## amorphous In-Ga-Zn oxide (In:Ga:Zn = 1:3:6), Zn atom (bonded to 4 O; 3.45 Å from the defect) at an O vacancy holding one H (charge -1; as H on metal; the missing O was bonded to 2 In, 1 Ga and 1 Zn; nearest metals In at 2.0 Å, Zn at 2.0 Å, Ga at 2.5 Å, In at 2.6 Å and Zn at 3.1 Å)
r2SCAN meta-GGA results
remark: not checked against measurements; a learned potential made the glass; the structure isn't a minimum in HSE06; metals trap two of the electrons, and in HSE06 such forms are almost never as stable as charge +1; includes a lasting rearrangement of the glass; without the cell's charged background, about 0.2 eV higher per unit of positive charge; with the core hole its sign may differ
initial-state Zn 1s core-level binding energy shift relative to the Zn average in the defect-free film: 0.42 eV
initial-state Zn 1s core-level binding energy shift relative to the same atom in the defect-free structure: 0.19 eV

## crystalline Ru(GeCl3)2(CO)4, molecular lattice, space group P21, primitive-cell Z = 4
rev-vdW-DF2 results
remark: this method missed its lab check on differences between like compounds; this functional's sublimation energies depend on the pseudopotentials
electronic sublimation energy (no vibrational corrections): 107.5 kJ mol⁻¹
enthalpy of sublimation at 298 K, estimated as the static sublimation energy minus 2RT: 102.5 kJ mol⁻¹
E(unrelaxed isolated molecule) − E(crystal per molecule): 114.8 kJ mol⁻¹
energy of the gas-phase optimised molecule relative to the isolated molecule in its crystal conformation: -7.3 kJ mol⁻¹

## isolated neutral Ge–Pb atom pair, most stable electronic state found within the spin-unrestricted approach
scalar-relativistic r2SCAN results
2M_S at R = 0.35 Å: 2
2M_S at R = 0.5 Å: 2
2M_S at R = 0.6 Å: 2
2M_S at R = 0.7 Å: 2
2M_S at R = 0.8 Å: 0.00
2M_S at R = 0.9 Å: 0.00

## NbGe2 (P6222), r2SCAN structure
r2SCAN + Boltzmann transport with a constant mean free path results
remark: not checked against measurements
transverse orbital magnetoresistance ratio averaged over three axes for field times mean free path of 100 T nm: 1.3 %
transverse orbital magnetoresistance ratio averaged over three axes for field times mean free path of 1000 T nm: 40 %
three-axis-averaged longitudinal orbital magnetoresistance at Bλ = 100 T·nm: 0.63 %
three-axis-averaged longitudinal orbital magnetoresistance at Bλ = 1000 T·nm: 19 %

## bare Ru(0001), (2,4-dimethylpentadienyl)(ethylcyclopentadienyl)ruthenium adsorbed on a full inhibitor layer of butylphosphonic acid (bound by BuPO3H2 → PC4H10O3* + ½ H2; 5.7 per nm²), 1.57 nm² cell, gas at 10 Pa
transition-state theory on r2SCAN+rVV10 results
remark: not checked against measurements; the reference layer relaxed to a lower form; with estimated vibrations
log10 of the equilibrium fractional coverage of the molecular (non-dissociated) precursor state at 250 °C, ignoring its reactions: -10.1

## Cu2O(100) with 5.6 bridging OH per 100 Å² (model for the native oxide on copper), reaction MoOCl4 → MoOCl3* + Cl*, 1.43 nm² surface unit cell
rev-vdW-DF2//r2SCAN+rVV10 results
remark: not checked against measurements
final-state energy with products adsorbed, relative to reactants at infinite separation: -1.55 eV

## free-standing (100) slab of polar orthorhombic (Pca21) HfO2 with 6 cation layers, polar axis c, 1×2 cell, bare, doped with 2 La for Hf and 1 O vacancy per 51 Å² cell, dopants in the middle layers
r2SCAN on r2SCAN+rVV10 geometries results
remark: not checked against measurements; the doped film is only metastable
La solution energy with hexagonal La2O3 as reactant and monoclinic HfO2 as product: 0.940 eV per La
absolute change on doping in the vacuum-level difference between the two faces: 0.80 eV

## dissociation of Mo(NH)(OH)* into Mo(OH)* and NH* on Mo/N-terminated β-Mo2N(001)
rev-vdW-DF2 results
remark: this method puts whole depositions too far uphill
ΔE of reaction with adsorbates at infinite separation: 0.72 eV